First-principles data

| formula | symmetry | case | functional | formation energy [eV/atom] | lab value |
|---|---|---|---|---|---|
| hexagonal Rh₃SrZn₂ | P6/mmm, #191 | - | DFT-r2SCAN | -0.39 | - |
| tetragonal Cu₂Si₂Sr | I4/mmm, #139 | - | DFT-r2SCAN | -0.38 | - |
| Cu8Ti15GeO40 | P1 | - | DFT-HSE06 | -2.46 | - |
| Ag8Mg15Al8GeTe32 | I-4 | - | DFT-r2SCAN | -0.70 | - |
| monoclinic K₃SiTe₃ | C2/m, #12 | - | r2SCAN+rVV10 | -0.97 | - |
| triclinic Ag₁₂Al₁₁BiS₁₂Se₁₂ | P1, #1 | - | r2SCANh | -0.81 | - |
| rhombohedral Bi₃SbTe₆ | R-3m, #166 | - | r2SCAN+rVV10 | -0.24 | - |
| tetragonal Al₂GaMn | I4/mmm, #139 | - | DFT-r2SCAN | -0.18 | - |
| TbNiGe2 | Immm | - | DFT-r2SCAN | -0.75 | - |
| monoclinic CaCd₂Te₃ | Cc, #9 | - | r2SCAN+rVV10 | -0.85 | - |
| LaTa2O6 | C2/m | - | DFT-r2SCAN | -3.24 | - |
| bixbyite-type Fe₂O₃ | - | - | r2SCAN+U | -1.66 | Fe2O3 (haematite, R-3c): formation enthalpy -824.2 kJ/mol, or -1.708 eV/atom (298.15 K) |
| tetragonal CuIn₃P₂Te₂ | P-4m2, #115 | - | DFT-HSE06 | -0.37 | - |
| monoclinic Ga₂Se₅ | C2/m, #12 | - | r2SCAN+rVV10 | -0.46 | - |
| orthorhombic BaP₂SrZn | Cmc2₁, #36 | - | r2SCAN+rVV10 | -1.12 | - |
| triclinic MoO₄Sc | P-1, #2 | without spin polarization | DFT-r2SCAN | -2.81 | - |
| monoclinic Ga₈O₁₉Ra₈ | C2/m, #12 | - | DFT-HSE06 | -2.12 | - |
| triclinic O₁₀SrV₄ | P-1, #2 | - | DFT-HSE06 | -2.65 | - |
| Ta12Al8C3S | R32 | no spin | DFT-r2SCAN | -0.50 | - |
| monoclinic As₃₁Be₁₆BiSi₁₆ | C2, #5 | - | r2SCANh | -0.29 | - |
| tetragonal Ir₂Ti | I4₁/amd, #141 | - | DFT-r2SCAN | -0.85 | - |
| cubic Ge₆₃Ru | P-43m, #215 | - | DFT-r2SCAN | 0.02 | - |
| cubic GaIr₇ | Fm-3m, #225 | - | DFT-r2SCAN | -0.09 | - |
| cubic CoSc | Pm-3m, #221 | - | DFT-r2SCAN | -0.29 | - |
| orthorhombic La₄Ni₃RuSi₄ | Pmm2, #25 | - | DFT-r2SCAN | -0.71 | - |
| orthorhombic ClSSr | Cmce, #64 | - | DFT-r2SCAN | -2.17 | - |
| triclinic CaMn₄O₈ | P-1, #2 | - | r2SCAN+U | -2.16 | - |
| orthorhombic Bi₂Ca₃O | Pbam, #55 | - | DFT-r2SCAN | -1.59 | - |
| LaY11In12S36 | Pm | - | HSE06+D3 | -1.48 | - |
| hexagonal Co₃GaNb₂ | P6₃/mmc, #194 | - | DFT-r2SCAN | -0.22 | - |
| hexagonal Ca₂GeZn₃ | P-6m2, #187 | - | r2SCAN+rVV10 | -0.42 | - |
| trigonal O₆SiSrTe | P312, #149 | - | r2SCAN+rVV10 | -2.37 | - |